Calculated properties

PmAcS3 in Pnma / hybrid DFT (HSE06) (remark: 4f levels left out) / calculated least direct gap 1.83 eV / calculated band gap with spin-orbit coupling 1.78 eV / calculated least direct gap with spin-orbit coupling 1.78 eV
hexagonal Ca3(BO3)P in P6_3/mmc / hybrid DFT (HSE06) / calculated least direct gap 3.30 eV / calculated band gap with spin-orbit coupling 3.30 eV
orthorhombic Rb(H2)(SeH) in Pmc2_1 / hybrid DFT (HSE06) / calculated least direct gap 4.34 eV / calculated band gap with spin-orbit coupling 4.31 eV
trigonal BaPdRuO6 in P312 / hybrid DFT (HSE06) / calculated least direct gap 0.86 eV
orthorhombic Ca5Ga6O14 in Cmc2_1 / GW (G₀W₀@r²SCAN) / calculated least direct gap 5.82 eV / quasiparticle weight at valence top 0.78 / quasiparticle weight at conduction bottom 0.85 / calculated band gap with spin-orbit coupling 5.81 eV / calculated least direct gap with spin-orbit coupling 5.81 eV
monoclinic ScPuCl5 in C2/c / hybrid DFT (HSE06) / calculated least direct gap 0.67 eV
rhombohedral In6PoO12 in R-3 / hybrid DFT (HSE06) / calculated least direct gap 2.00 eV / calculated band gap with spin-orbit coupling 2.02 eV / calculated least direct gap with spin-orbit coupling 2.02 eV
hexagonal CsNdO2 in P6_3/mmc / hybrid DFT (HSE06) (remark: 4f levels left out) / calculated least direct gap 4.32 eV
cubic Rb2NpZrO6 in Fm-3m / DFT (r2SCAN) / calculated least direct gap 2.08 eV / calculated band gap with spin-orbit coupling 1.85 eV
tetragonal Na2LiAsSe4 in I-4 / hybrid DFT (HSE06) / calculated least direct gap 1.80 eV / calculated band gap with spin-orbit coupling 1.76 eV
monoclinic ZnUF6 in C2/m / hybrid DFT (HSE06) / calculated least direct gap 3.56 eV
monoclinic Rb2SrPb2S4 in C2/m / hybrid DFT (HSE06) / calculated least direct gap 1.95 eV / calculated band gap with spin-orbit coupling 1.80 eV / calculated least direct gap with spin-orbit coupling 1.80 eV
triclinic HgMnI3 in P-1 / hybrid DFT (HSE06) / calculated least direct gap 2.77 eV / calculated band gap with spin-orbit coupling 2.62 eV
monoclinic Ba2ZnF6 in P2_1/c / hybrid DFT (HSE06) / calculated least direct gap 7.79 eV / calculated band gap with spin-orbit coupling 7.79 eV
LiHfF5 in C2/c / hybrid DFT (HSE06) / calculated least direct gap 9.32 eV / calculated band gap with spin-orbit coupling 9.21 eV / calculated least direct gap with spin-orbit coupling 9.23 eV
monoclinic KNaSe5 in Cm / hybrid DFT (HSE06) / calculated least direct gap 1.55 eV / calculated band gap with spin-orbit coupling 1.19 eV
orthorhombic Sr6SbSe4 in Cmcm / hybrid DFT (HSE06) / calculated least direct gap 0.31 eV
Ba2HfSe4 in P21/m / hybrid DFT (HSE06) / calculated least direct gap 2.89 eV / calculated band gap with spin-orbit coupling 2.87 eV / calculated least direct gap with spin-orbit coupling 2.87 eV
orthorhombic RbNdHgTe3 in Cmcm / hybrid DFT (HSE06) (remark: 4f levels left out) / calculated least direct gap 1.63 eV / calculated band gap with spin-orbit coupling 1.41 eV / calculated least direct gap with spin-orbit coupling 1.41 eV
trigonal Ra3CdSi2O8 in P-3m1 / hybrid DFT (HSE06) / calculated least direct gap 5.13 eV / calculated band gap with spin-orbit coupling 4.96 eV / calculated least direct gap with spin-orbit coupling 5.04 eV
Tl3OCl in P63/mmc / hybrid DFT (HSE06) / calculated least direct gap 1.99 eV / calculated band gap with spin-orbit coupling 1.78 eV / calculated least direct gap with spin-orbit coupling 1.78 eV
BaCoP2O7 in P-1 / hybrid DFT (HSE06) / calculated least direct gap 4.97 eV
monoclinic SrNiP2O7 in P2_1/c / hybrid DFT (HSE06) / calculated least direct gap 5.08 eV
monoclinic LiMnPaO5 in C2/c / hybrid DFT (HSE06) / calculated least direct gap 3.30 eV / calculated band gap with spin-orbit coupling 3.27 eV